| compound | space group | case | theory | remark | result |
|---|---|---|---|---|---|
| KPd2As2 | P4/mmm, No. 123 | - | PET-OMat-S (machine-learned potential) | - | softest optical mode frequency at q = 0 (negative if unstable) 92.63 cm-1 |
| LiAsO3 | R-3c, No. 167 | - | GLLB-SC | - | electron band mass 0.55 mₑ |
| Sr2RuNbO6 | I4/m, No. 87 | - | LDA | - | electronic DOS in a window of about ±0.2 eV centered on the Fermi energy 0.381 states/eV per atom; spin polarization near EF -61.76 %; largest local magnetic moment (spin contribution) 0.753 Bohr magnetons |
| tetragonal SrHfO3 | I4/mcm | -1.5% biaxial strain in the (001) plane | MACE-MPA-0+D3(BJ) (machine-learned potential) | - | volume 13.4 A^3/atom |
| BiGaO3 | Imma, No. 74 | - | GGA-PBEsol | - | electron band mass 0.28 mₑ |
| Mn2Zn2N | Cmmm, No. 65 | - | LDA | not the ground state | electronic DOS in a window of about ±0.2 eV centered on the Fermi energy 0.873 states/eV per atom; spin polarization near EF -37.82 %; largest local magnetic moment (spin contribution) 1.294 Bohr magnetons |
| GaAlN2 | P3m1, No. 156 | P3m1 order with 50% unlike pairs | GGA-PBEsol | - | total energy minus that of the P3m1 configuration in which 25% of pairs are unlike 1.442 meV atom⁻¹ |
| In2AlN3 | P-3m1, No. 164 | at 8 GPa | GGA-PBE | - | electron band mass 0.15 mₑ |